Q: What does r²SCAN with HSE06's shift give for amorphous Ge50S30Sb20 (remark: a learned potential made the glass)?
A: The refractive index at a wavelength of 1550 nm is 4.487.

Q: What does r²SCAN with HSE06's shift give for amorphous Ge20Se40Te40 (remark: a learned potential made the glass)?
A: The refractive index at a wavelength of 1550 nm is 3.180.

Task: estimate the r²SCAN with HSE06's shift result for amorphous Se83Si11As6 (remark: a learned potential made the glass).
Answer: refractive index at a wavelength of 1550 nm 2.430

Task: estimate the r²SCAN with HSE06's shift result for amorphous Ge24Sb8Te68 (remark: a learned potential made the glass).
Answer: refractive index at a wavelength of 1550 nm 4.548

Q: What does r²SCAN with HSE06's shift give for amorphous Se61Sb21Ge13Ag5 (remark: a learned potential made the glass)?
A: The refractive index at a wavelength of 1550 nm is 3.070.

Task: estimate the r²SCAN with HSE06's shift result for amorphous Ge20Sb14Se66 (remark: a learned potential made the glass).
Answer: refractive index at a wavelength of 1550 nm 2.618

Q: What does r²SCAN with HSE06's shift give for amorphous Ge25Te40Se35 (remark: a learned potential made the glass)?
A: The refractive index at a wavelength of 1550 nm is 3.321.

Q: What does r²SCAN with HSE06's shift give for amorphous Te50Ge35S15 (remark: a learned potential made the glass)?
A: The refractive index at a wavelength of 1550 nm is 3.880.

Task: estimate the r²SCAN with HSE06's shift result for amorphous Sb43Se57 (remark: a learned potential made the glass).
Answer: refractive index at a wavelength of 1550 nm 3.543

Task: estimate the r²SCAN with HSE06's shift result for amorphous Se49Ge25In20As6 (remark: a learned potential made the glass).
Answer: refractive index at a wavelength of 1550 nm 3.483

Q: What does r²SCAN with HSE06's shift give for amorphous Ge10Te70S20 (remark: a learned potential made the glass)?
A: The refractive index at a wavelength of 1550 nm is 4.273.

Task: estimate the r²SCAN with HSE06's shift result for amorphous Se40Si39Ge21 (remark: a learned potential made the glass).
Answer: refractive index at a wavelength of 1550 nm 3.008